Within DFT-HSE06, the Va_O defect in rutile (titanium dioxide) (charge 0, spin 1, about C1 symmetry, nucleus: Ti with 6 O at 1.98 to 2.05 Å, 7.52 Å from the atom with the most spin) is found to have a spin-up minus spin-down electron count in the atom's Voronoi cell of 0.692 electrons, a spin-up minus spin-down s occupation in the atom's PAW sphere of 0.006 electrons, a site-projected net spin of p character (PAW sphere) of 0.006 electrons and an atomic d spin population ρ_d (PAW sphere) of 0.676 electrons.
The C_O–Hf_Al pair in α-alumina (charge 0, spin 1/2, about C1 symmetry, nucleus: Hf with 5 O at 1.99 to 2.15 Å and 1 C at 2.05 Å, part of the defect, 2.05 Å from the atom with the most spin) was studied in PBEsol on HSE06 geometries, where its spin-up minus spin-down electron count in the atom's Voronoi cell equals 0.069 electrons.
Within DD-PBE0 on HSE06 geometries, the W_Hf–Hᵢ pair in monoclinic hafnium oxide (charge 0, spin 1/2, about C1 symmetry, nucleus: Hf with 7 O at 2.06 to 2.25 Å, 3.5 Å from the atom with the most spin) is found to have a spin-up minus spin-down electron count in the atom's Voronoi cell of 0.003 electrons.
The Hf_Al–Zr_Al pair in wurtzite aluminum nitride (charge +1, spin 1/2, about C1 symmetry, nucleus: Zr with 4 N at 2.04 to 2.10 Å, part of the defect and with the most spin) was studied in DD-PBE0 on HSE06 geometries, where its spin-up minus spin-down electron count in the atom's Voronoi cell equals 0.317 electrons.
Within DFT-HSE06, B on C's site next to B on Si's site in 3C-SiC (space group F-43m) (3C polytype, charge +1, spin 1/2, about Cs symmetry, nucleus: Si with 3 C at 1.87 to 1.90 Å and 1 B at 1.93 Å, 1.93 Å from the atom with the most spin) (remark: probably depends on the cell's size) is found to have a spin-up minus spin-down electron count in the atom's Voronoi cell of 0.001 electrons, a spin-up minus spin-down s occupation in the atom's PAW sphere of -0.002 electrons, a site-projected net spin of p character (PAW sphere) of -0.005 electrons and an atomic d spin population ρ_d (PAW sphere) of 0.006 electrons.
The Au_C defect in diamond (carbon) (charge +2, spin 1/2, about C3v symmetry, nucleus: Au with 7 C at 1.89 to 2.54 Å, part of the defect, 1.89 Å from the atom with the most spin) was studied in DFT-HSE06, where its spin-up minus spin-down electron count in the atom's Voronoi cell equals 0.160 electrons, its spin-up minus spin-down s occupation in the atom's PAW sphere equals -0.001 electrons, its site-projected net spin of p character (PAW sphere) equals 0.158 electrons and its atomic d spin population ρ_d (PAW sphere) equals 0.071 electrons.
The Si_Hf–Oᵢ pair in ordered Hf₀.₅Zr₀.₅O₂ (space group #7) (polar orthorhombic phase, Hf and Zr in alternate (001) planes, charge -1, spin 1/2, about C1 symmetry, nucleus: Hf with 7 O at 2.04 to 2.22 Å, 3.42 Å from the atom with the most spin) was studied in PBEsol on HSE06 geometries (remark: this charge is never the stable one), where its spin-up minus spin-down electron count in the atom's Voronoi cell equals 0.008 electrons.
The In_Si–Crᵢ pair in diamond cubic silicon (space group #227) (charge +1, spin 2, about Cs symmetry, nucleus: Cr with 9 Si at 2.52 to 2.85 Å and 1 In at 2.61 Å, part of the defect and with the most spin) was studied in DD-PBE0 on HSE06 geometries, where its spin-up minus spin-down electron count in the atom's Voronoi cell equals 3.505 electrons.